First-principles data

EuKPO4 (space group Pnma) by DFT (r2SCAN) -> average electron effective mass 0.49 m₀
intermetallic La3Ag4Zn2 (space group C2/m) by DFT (r2SCAN) -> elastic stiffness constant C46 0.6 GPa